- wurtsalt ZnZrN2 (P3m1): DFT-r2SCAN crystal density 6.23 g/cm^3, energy relative to the most stable decomposition products -57 meV atom⁻¹
- orthorhombic B7C3Nb5Ta5 (Amm2): DFT-PBE crystal density 10.70 g/cm^3, energy relative to the most stable decomposition products 32 meV atom⁻¹, E_coh 7.87 eV/atom, DOS at EF 0.27 per eV per atom
- triclinic cupric arsenate (P-1): DFT-r2SCAN crystal density 5.04 g/cm^3, energy relative to the most stable decomposition products -19 meV atom⁻¹, E_coh 4.17 eV/atom; vs measured: Cu3(AsO4)2 (monoclinic, P21/c): density 5.16 g/cm³
- tetragonal Al6NbSc (P4/mmm): DFT-r2SCAN crystal density 3.75 g/cm^3, energy relative to the most stable decomposition products 78 meV atom⁻¹, E_coh 4.40 eV/atom, DOS at EF 0.38 per eV per atom
- trigonal ClOPtTh2 (P-3m1): r2SCAN+rVV10 crystal density 9.91 g/cm^3, E_coh 6.88 eV/atom, DOS at EF 0.515 per eV per atom
- monoclinic Cr5Te8 (P2/m): DFT-r2SCAN crystal density 6.15 g/cm^3, energy relative to the most stable decomposition products 51 meV atom⁻¹, E_coh 3.13 eV/atom, DOS at EF 0.42 per eV per atom
- ThMnRhP2 (P42/mmc): DFT-r2SCAN crystal density 8.78 g/cm^3, energy relative to the most stable decomposition products 81 meV atom⁻¹, E_coh 5.34 eV/atom, DOS at EF 0.53 per eV per atom
- tetragonal Al2Th3 (P4/mbm): DFT-r2SCAN crystal density 8.86 g/cm^3, energy relative to the most stable decomposition products 56 meV atom⁻¹, E_coh 5.25 eV/atom, DOS at EF 1.41 per eV per atom; vs measured: density 9.02 g/cm³ (tetragonal, powder, X-ray density)
- rhombohedral Cl6Cu2MnV (R-3): DFT-PBE crystal density 3.60 g/cm^3, E_coh 3.31 eV/atom
- chalcopyrite N2NaP: DFT-PBE crystal density 3.08 g/cm^3, energy relative to the most stable decomposition products -163 meV atom⁻¹, E_coh 4.39 eV/atom
- orthorhombic BFeNTi (Cmcm): DFT-r2SCAN crystal density 6.07 g/cm^3, energy relative to the most stable decomposition products 80 meV atom⁻¹, E_coh 6.16 eV/atom, DOS at EF 0.19 per eV per atom
- tetragonal Mn2NaP2Rb (P4mm): r2SCAN+rVV10 crystal density 3.45 g/cm^3, energy relative to the most stable decomposition products 25 meV atom⁻¹, E_coh 3.32 eV/atom
- Ra2PbFeO6 (I4mm): DFT-r2SCAN crystal density 9.11 g/cm^3, energy relative to the most stable decomposition products 54 meV atom⁻¹, E_coh 4.71 eV/atom
- beta-lead difluoride: r2SCAN+rVV10 crystal density 7.96 g/cm^3, energy relative to the most stable decomposition products 13 meV atom⁻¹, E_coh 4.20 eV/atom; vs measured: density 7.762 g/cm³ (CaF2 type, powder, 310 K, X-ray diffraction); PbF2 (phase not stated): cohesive energy 3.51 eV per atom (heats of formation)
- orthorhombic UO2(OH)2·H2O (Ama2): r2SCAN+rVV10 crystal density 4.13 g/cm^3, E_coh 4.86 eV/atom; vs measured: UO3(H2O)2 (schoepite, Pbca): density 4.8 g/cm³
- LiSeO3F (P1): DFT-r2SCAN crystal density 2.38 g/cm^3, energy relative to the most stable decomposition products 76 meV atom⁻¹, E_coh 3.59 eV/atom
- tetragonal AlBeInTe4 (I-4): DFT-r2SCAN crystal density 5.08 g/cm^3, E_coh 3.19 eV/atom
- triclinic Fe2O5P (P-1): r2SCAN+U crystal density 4.11 g/cm^3; vs measured: Fe2O5P (α, Pnma): density 4.039 g/cm³ (single crystal)
- rhombohedral FeLuO3 (R3c): DFT-r2SCAN crystal density 8.05 g/cm^3, energy relative to the most stable decomposition products 41 meV atom⁻¹, E_coh 6.24 eV/atom; vs measured: FeLuO3 (Pnma): density 8.46 g/cm³ (single crystal, X-ray density, X-ray diffraction)
- trigonal ClOZr2 (P-3m1): r2SCAN+rVV10 crystal density 5.81 g/cm^3, energy relative to the most stable decomposition products 226 meV atom⁻¹, E_coh 6.08 eV/atom, DOS at EF 0.30 per eV per atom
- orthorhombic AgAuCs2O2 (Fmmm): DFT-r2SCAN crystal density 6.15 g/cm^3, energy relative to the most stable decomposition products -9 meV atom⁻¹, E_coh 3.14 eV/atom
- orthorhombic ordered Hg0.5Cd0.5Te (Pbam): r2SCAN+rVV10 crystal density 6.95 g/cm^3, energy relative to the most stable decomposition products 32 meV atom⁻¹, E_coh 2.08 eV/atom
- tetragonal InPt2Sm2 (P4/mbm): DFT-PBE crystal density 11.43 g/cm^3, energy relative to the most stable decomposition products 10 meV atom⁻¹, DOS at EF 0.64 per eV per atom
- orthorhombic FeO6Sm3 (Cmc21): r2SCAN+U crystal density 6.99 g/cm^3, energy relative to the most stable decomposition products 9 meV atom⁻¹
- brownmillerite-type AlCa2CoO5: r2SCAN+U crystal density 3.90 g/cm^3, energy relative to the most stable decomposition products 41 meV atom⁻¹
- cubic CdCl6K2Ru (Fm-3m): r2SCAN+rVV10 crystal density 3.41 g/cm^3, E_coh 3.24 eV/atom
- magnesium scandium sulfide thiospinel: DFT-r2SCAN crystal density 2.66 g/cm^3, energy relative to the most stable decomposition products -14 meV atom⁻¹, E_coh 5.15 eV/atom
- tetragonal PSbU (P4/nmm): r2SCAN+rVV10 crystal density 9.28 g/cm^3, energy relative to the most stable decomposition products 72 meV atom⁻¹, E_coh 4.90 eV/atom, DOS at EF 0.30 per eV per atom
- orthorhombic dirubidium peroxide (Immm): DFT-r2SCAN crystal density 3.81 g/cm^3, energy relative to the most stable decomposition products -96 meV atom⁻¹, E_coh 2.92 eV/atom; vs measured: density 3.6 g/cm³
- cubic silver bismuth ditelluride (Fd-3m): r2SCAN+rVV10 crystal density 8.18 g/cm^3, energy relative to the most stable decomposition products 13 meV atom⁻¹, E_coh 2.87 eV/atom; vs measured: AgBiTe2 (phase not stated): density 8.14 g/cm³ (X-ray density)
- PrCoO3 (P63mc): DFT-PBE crystal density 6.89 g/cm^3, energy relative to the most stable decomposition products 58 meV atom⁻¹; vs measured: PrCoO3 (perovskite, Pnma): density 7.575 g/cm³ (from unit-cell volume)
- Gd4Th3O12 (P-1): DFT-r2SCAN crystal density 8.54 g/cm^3, energy relative to the most stable decomposition products 55 meV atom⁻¹, E_coh 7.47 eV/atom